{"formula": "BaMg4Au4", "sg": "P42/nmc", "xc": "r2SCAN meta-GGA", "DOS at EF with SOC [per eV per atom]": 0.35}
{"formula": "La5PtAg2", "sg": "Pbam", "xc": "r2SCAN meta-GGA", "DOS at EF with SOC [per eV per atom]": 1.11}
{"formula": "Ti3NiIr2InAl2", "sg": "#38", "xc": "r2SCAN meta-GGA", "DOS at EF with SOC [per eV per atom]": 0.20}
{"formula": "VFePt14", "sg": "#123", "xc": "r2SCAN meta-GGA", "DOS at EF with SOC [per eV per atom]": 1.12, "cohesive energy Ec including the spin-orbit interaction [eV atom⁻¹]": 5.29}
{"formula": "Ir3Ga7", "sg": "#229", "xc": "r2SCAN meta-GGA", "DOS at EF with SOC [per eV per atom]": 0.36}
{"formula": "La2Rh3AuSb4", "sg": "#115", "xc": "r2SCAN meta-GGA", "DOS at EF with SOC [per eV per atom]": 0.39}
{"formula": "NiRu4Ir4", "sg": "#139", "xc": "r2SCAN meta-GGA", "DOS at EF with SOC [per eV per atom]": 0.82, "cohesive energy Ec including the spin-orbit interaction [eV atom⁻¹]": 6.07}
{"formula": "Sr3Pt2Sn4", "sg": "#12", "xc": "r2SCAN meta-GGA", "DOS at EF with SOC [per eV per atom]": 0.25}
{"formula": "YHf4S8", "sg": "#166", "xc": "r2SCAN meta-GGA", "DOS at EF with SOC [per eV per atom]": 0.29, "cohesive energy Ec including the spin-orbit interaction [eV atom⁻¹]": 5.87}
{"formula": "Pd2Pt8Zn", "sg": "C2/m", "xc": "r2SCAN meta-GGA", "DOS at EF with SOC [per eV per atom]": 1.13}
{"formula": "Ag3Au4Sn", "sg": "I4/mmm", "xc": "r2SCAN meta-GGA", "DOS at EF with SOC [per eV per atom]": 0.26}
{"formula": "Sc8IrIn3", "sg": "#186", "xc": "r2SCAN meta-GGA", "DOS at EF with SOC [per eV per atom]": 0.22}
{"formula": "Pd7GeSb2", "sg": "#139", "xc": "r2SCAN meta-GGA", "DOS at EF with SOC [per eV per atom]": 0.23}
{"formula": "Ta3WMo", "sg": "C2/m", "xc": "r2SCAN meta-GGA", "DOS at EF with SOC [per eV per atom]": 0.76}
{"formula": "LaMgBi3", "sg": "#57", "xc": "r²SCAN+rVV10", "DOS at EF with SOC [per eV per atom]": 0.49}
{"formula": "Cs3ThU3Se8", "sg": "#166", "xc": "r²SCAN+rVV10", "DOS at EF with SOC [per eV per atom]": 0.09}